Calculated properties

According to one-shot HSE06 on r²SCAN+rVV10 orbitals and geometries, a freestanding ZrO2 membrane with (011) faces and 7 cation layers, derived from the monoclinic P21/c polymorph (clean slab) (remark: not checked against measurements; the k-mesh can miss a band edge) has an electron affinity from the bulk band edge for the surface with the higher vacuum level of 2.10 eV and an electron affinity χ of the lower-E_vac face, referenced to the bulk conduction band minimum of 1.71 eV.